Computed values

Ge6S5Se (C2/m, monoclinic)
functional: PBE
average distance from the Ge site to its 6 nearest neighbors: 2.733 Å

CdGeSi2O7 (C2, monoclinic)
functional: PBE
average distance from the Ge site to its 6 nearest neighbors: 1.931 Å

Li2CoGeO4 (P2/m, monoclinic)
functional: PBEsol
average distance from the Ge site to its 6 nearest neighbors: 1.932 Å

GeSSe (P21/m, monoclinic)
functional: PBE+D3(BJ)
average distance from the Ge site to its 6 nearest neighbors: 2.493 Å

ordered Ge0.5Sn0.5Cl2 (C2/m, monoclinic)
functional: rev-vdW-DF2
average distance from the Ge site to its 6 nearest neighbors: 2.708 Å

zirconium orthogermanate (P21/c, monoclinic)
functional: PBEsol
average distance from the Ge site to its 6 nearest neighbors: 1.922 Å

Mg4ZrGeO8 (C2/m, monoclinic)
functional: PBEsol
average distance from the Ge site to its 6 nearest neighbors: 1.953 Å